First-principles data

ωB97X-D3(BJ) run on gaseous SiOF2⁻, doublet, anion of: difluorooxosilicon finished: Hirshfeld charge on Si = 0.17 e, Hirshfeld charge on O = -0.61 e, charge on each fluorine atom by Hirshfeld partitioning = -0.28 e, Si Hirshfeld spin population = 0.72, O Hirshfeld spin population = 0.15, Hirshfeld atomic spin population of each F = 0.07
ωB97X-D3(BJ) run on gaseous Si(nBu)F2⁻, singlet, anion of: butyldifluorosilicon finished: Hirshfeld charge on Si = -0.07 e, Hirshfeld charge on the butyl ligand = -0.34 e, charge on each fluorine atom by Hirshfeld partitioning = -0.29 e
ωB97X-D3(BJ) run on gaseous SiHF3⁻, doublet, anion of: trifluorosilane (remark: the ion is at best metastable) finished: Hirshfeld charge on Si = 0.09 e, Hirshfeld charge on H = -0.14 e, minimum Hirshfeld charge on a single F atom = -0.33 e, maximum Hirshfeld atomic charge q_max(F) = -0.29 e, Si Hirshfeld spin population = 0.72, H Hirshfeld spin population = 0.05
ωB97X-D3(BJ) run on gaseous SiH(NEt2)2⁻, singlet, anion of: bis(diethylamido)hydridosilicon finished: Hirshfeld charge on Si = -0.09 e, Hirshfeld charge of the monatomic H ligand on the Si center = -0.14 e, Hirshfeld charge on each diethylamido ligand = -0.38 e
ωB97X-D3(BJ) run on gaseous SiCl2(NiPr2), name: dichloro(diisopropylamido)silicon finished: Hirshfeld charge on Si = 0.28 e, minimum Hirshfeld charge on a single Cl atom = -0.14 e, maximum Hirshfeld atomic charge q_max(Cl) = -0.12 e, Hirshfeld charge on the diisopropylamido ligand = -0.02 e, Si Hirshfeld spin population = 0.62, lowest Hirshfeld spin population on a single Cl atom = 0.10
ωB97X-D3(BJ) run on gaseous SiFClBr, name: bromochlorofluorosilyl radical finished: Hirshfeld charge on Si = 0.35 e, Hirshfeld charge on F = -0.19 e, Hirshfeld charge on Cl = -0.09 e, Hirshfeld charge on Br = -0.07 e, Si Hirshfeld spin population = 0.68, F Hirshfeld spin population = 0.06
ωB97X-D3(BJ) run on gaseous Si(NMe2)2(OMe)⁻, singlet, anion of: bis(dimethylamido)(methoxo)silicon finished: Hirshfeld charge on Si = 0.02 e, net Hirshfeld charge of each dimethylamido group = -0.35 e, q_Hirshfeld(OMe) = -0.32 e
ωB97X-D3(BJ) run on gaseous SiCl3(OH)⁺, doublet, cation of: trichloro(hydroxy)silane finished: Hirshfeld charge on Si = 0.52 e, minimum Hirshfeld charge on a single Cl atom = 0.05 e, maximum Hirshfeld atomic charge q_max(Cl) = 0.22 e, net Hirshfeld charge of the hydroxide ligand = -0.01 e, Si Hirshfeld spin population = 0.01, lowest Hirshfeld spin population on a single Cl atom = 0.00
ωB97X-D3(BJ) run on gaseous SiH(OEt)2⁺, singlet, cation of: diethoxohydridosilicon finished: Hirshfeld charge on Si = 0.79 e, Hirshfeld charge of the monatomic H ligand on the Si center = 0.03 e, Hirshfeld charge on each ethoxo ligand = 0.10 e
ωB97X-D3(BJ) run on gaseous Si(OtBu)3, name: tris(tert-butoxo)silicon finished: Hirshfeld charge on Si = 0.38 e, Hirshfeld charge on each tert-butoxo ligand = -0.12 e, Si Hirshfeld spin population = 0.67, Hirshfeld spin population on each tert-butoxo ligand = 0.11
ωB97X-D3(BJ) run on gaseous SiF3(NiPr2), name: (diisopropylamino)trifluorosilane finished: Hirshfeld charge on Si = 0.57 e, charge on each fluorine atom by Hirshfeld partitioning = -0.19 e, Hirshfeld charge on the diisopropylamido ligand = 0.00 e
ωB97X-D3(BJ) run on gaseous SiMe(OH), name: hydroxo(methyl)silicon finished: Hirshfeld charge on Si = 0.24 e, Hirshfeld partial charge on the methyl (Me) ligand = -0.11 e, net Hirshfeld charge of the hydroxide ligand = -0.14 e
ωB97X-D3(BJ) run on gaseous SiCl(SH)⁻, doublet, anion of: chloro(sulfanyl)silicon finished: Hirshfeld charge on Si = -0.30 e, Hirshfeld charge on Cl = -0.37 e, SH group Hirshfeld charge = -0.33 e, Si Hirshfeld spin population = 0.81, Cl Hirshfeld spin population = 0.08, Hirshfeld spin population on the sulfanyl ligand = 0.11
ωB97X-D3(BJ) run on gaseous SiMe2(NHtBu), name: (tert-butylamido)dimethylsilicon finished: Hirshfeld charge on Si = 0.26 e, charge per CH3 ligand (Hirshfeld) = -0.09 e, Hirshfeld charge on the tert-butylamido ligand = -0.08 e, Si Hirshfeld spin population = 0.68, spin population (Hirshfeld) of each Me ligand = 0.07, Hirshfeld spin population on the tert-butylamido ligand = 0.15
ωB97X-D3(BJ) run on gaseous SiFI⁺, doublet, cation of: fluoroiodosilylene finished: Hirshfeld charge on Si = 0.73 e, Hirshfeld charge on F = -0.09 e, Hirshfeld charge on I = 0.36 e, Si Hirshfeld spin population = 0.62, F Hirshfeld spin population = 0.07, I Hirshfeld spin population = 0.31
ωB97X-D3(BJ) run on gaseous SiH3(NEtMe), name: (ethylmethylamino)silane finished: Hirshfeld charge on Si = 0.33 e, stockholder (Hirshfeld) charge on each H atom attached solely to the central Si = -0.10 e, Hirshfeld fragment charge q(NEtMe) = -0.08 e
ωB97X-D3(BJ) run on gaseous SiO(OH)2, name: dihydroxooxosilicon finished: Hirshfeld charge on Si = 0.66 e, Hirshfeld charge of the monatomic O ligand on the Si center = -0.50 e, Hirshfeld charge per hydroxo ligand = -0.08 e
ωB97X-D3(BJ) run on gaseous SiBrI2⁻, singlet, anion of: bromodiiodosilyl radical finished: Hirshfeld charge on Si = -0.06 e, Hirshfeld charge on Br = -0.30 e, charge on each iodine atom by Hirshfeld partitioning = -0.32 e
ωB97X-D3(BJ) run on gaseous Si(iPr)F2, name: difluoro(isopropyl)silicon finished: Hirshfeld charge on Si = 0.41 e, Hirshfeld charge on the isopropyl group = -0.01 e, charge on each fluorine atom by Hirshfeld partitioning = -0.20 e, Si Hirshfeld spin population = 0.73, Hirshfeld spin population on the isopropyl ligand = 0.15, Hirshfeld atomic spin population of each F = 0.06